Crystal	Symmetry	Functional	Remark	Result
KRb3SeTe	R3m	GGA-PBEsol	-	average high-frequency dielectric constant 3.479; orientationally averaged refractive index in the long-wavelength limit 1.865; birefringence (n_e − n_o) -0.001
ZnAlSbTe	R3m	GGA-PBEsol	doubtful	average high-frequency dielectric constant 10.51; isotropic average of the lattice thermal conductivity tensor at 300 K 14.50 W m⁻¹ K⁻¹; lattice contribution to the thermal conductivity normal to the c axis at 300 K 14.71 W m⁻¹ K⁻¹; c-axis component of the lattice thermal conductivity tensor at 300 K 14.07 W m⁻¹ K⁻¹; average lattice thermal conductivity of the isotopically pure crystal at 300 K 14.90 W m⁻¹ K⁻¹; orientationally averaged refractive index in the long-wavelength limit 3.241
LaYTl₂TeS₃	Pm	GGA-PBEsol	-	average high-frequency dielectric constant 8.235; orientationally averaged refractive index in the long-wavelength limit 2.870
YZn₃InO₆	R3m	GGA-PBEsol	doubtful	average high-frequency dielectric constant 5.026; orientationally averaged refractive index in the long-wavelength limit 2.242